First-principles data

r2SCAN+rVV10 predicts that Sr4SeS3 in P4/mmm has an energy above the convex hull of 9 meV/atom, a cohesion energy of 4.92 eV per atom and a mass per unit volume of 3.89 g cm⁻³.
r2SCAN+rVV10 gives Rb3Pr2PmS6 in C2/m an electron DOS effective mass of 1.4 m_0, an effective density of states at the conduction band edge at 300 K of 4e+19 cm^-3, an energy separation to the next conduction band of 0.45 eV, a hole mass of 1.0 m_0, a hole DOS mass mdh of 1.8 m_0 and a valence-band effective DOS at 300 K of 6.2e+19 cm^-3.
r2SCAN+rVV10 gives NaIrH2Cl8 in C2/m a nearest-neighbour H–Cl distance of 1.30 angstrom, a nearest-neighbour Ir–Cl distance of 2.27 angstrom and a nearest-neighbour Na–Cl distance of 2.76 angstrom.
r2SCAN gives Ba6AgIn2N in P21/c a mean atoms-in-molecules (AIM) basin volume for Ba of 34.5 Å3, a mean atoms-in-molecules (AIM) basin volume for Ag of 41.5 Å3, a mean atoms-in-molecules (AIM) basin volume for In of 68.8 Å3 and a mean atoms-in-molecules (AIM) basin volume for N of 20.7 Å3.